Simulation summary

B2 AgZn | HSE06 (remark: not checked against measurements) | ballistic conductance per area (across the (001) plane): 0.914 ×10¹⁵ S/m² | ballistic conductance per area (across the (110) plane): 0.895 ×10¹⁵ S/m² | ballistic conductance per area (across the (111) plane): 0.950 ×10¹⁵ S/m² | ballistic conductance per area (mean over all planes): 0.917 ×10¹⁵ S/m²
TiN (Fm3̄m), (553) facet, unreconstructed, vicinal to N-terminated (111), second most stable step-edge termination (PBEsol, mid-range chemical potentials), lowest-coordinated atom 2-fold N, excess of 0.33 N atoms per period relative to bulk plus terraces | PBEsol (remark: not checked against measurements) | work function: 7.20 eV [expt.: TiN (Fm-3m): work function = 3.75 eV]
monoclinic ZrO₂ (P2₁/c), complex of H in an interstitial position and H in an interstitial position (Hᵢ–Hᵢ), charge -1, spin 1/2, about C1 symmetry, nucleus: Zr with 7 O at 2.04 to 2.31 Å, 4.01 Å from the atom with the most spin | DD-PBE0 on HSE06 geometries (remark: this charge is never the stable one) | net spin on the atom (in its Voronoi cell): 0.023 electrons
amorphous SiO2 with 4.1 OH per nm², O atom (in O2S; bonded to S, and to Si of the surface; accepting an H bond from O) of reacted SO2 (inserted into a surface Si-O bond), coverage 0.69 per nm² | HSE06 ΔSCF on r2SCAN+rVV10 geometries (remark: its lab check passed, but had no case like this; one small patch, and a learned potential made the glass; the surface is metastable, as it has a lower form; other products may be lower) | core-level O 1s binding energy (from the vacuum level of the adsorbate-free surface, calibrated to one measured line): 539.03 eV | core-level O 1s binding-energy shift (relative to the substrate's own line): 0.86 eV